DFT results

- amorphous Ga-Zn oxide (Ga:Zn = 1:2), Ga atom (bonded to 4 O; to 5 O without the defect; 2.29 Å from the defect) at an O vacancy with one H 3.8 Å away (charge -1; as H on metal; the missing O was bonded to 2 Ga and 1 Zn; the metals nearest to the vacant site are Zn at 1.7 Å, Ga at 1.8 Å, Zn at 2.1 Å, Zn at 2.4 Å and Zn at 2.8 Å): HSE06 on r²SCAN geometries (remark: such values missed their lab check; a learned potential made the glass; metals trap two of the electrons, and in HSE06 such forms are almost never as stable as charge +1) quadrupole coupling C_Q of ⁷¹Ga 10.2 MHz
- amorphous InGaZnO_x (In/Ga/Zn molar ratio 2/3/1), Ga atom (bonded to 4 O at 1.80 to 1.92 Å) (the higher in coupling of 2 such), defect-free, melt-quenched sample 3: r²SCAN with semicore states (remark: such values missed their lab check; a learned potential made the glass) quadrupole coupling C_Q of ⁷¹Ga 24.4 MHz
- amorphous In-Ga oxide (In:Ga = 1:1), Ga atom (bonded to 4 O at 1.79 to 1.94 Å), defect-free, quenched sample 6: r²SCAN with semicore states (remark: such values missed their lab check; a learned potential made the glass) quadrupole coupling C_Q of ⁷¹Ga -29.9 MHz
- a-Ga-Zn-O (cation ratio Ga:Zn = 5:1), Ga atom (bonded to 4 O; 2.33 Å from the defect) at interstitial H (charge -1; as H on metal; nearest metals Ga at 1.6 Å, Ga at 2.3 Å, Ga at 2.8 Å, Ga at 2.9 Å and Zn at 3.0 Å): HSE06 on r²SCAN geometries (remark: such values missed their lab check; a learned potential made the glass; usually not the lowest form at this charge; the sign means little, as η is near 1) quadrupole coupling C_Q of ⁷¹Ga -11.4 MHz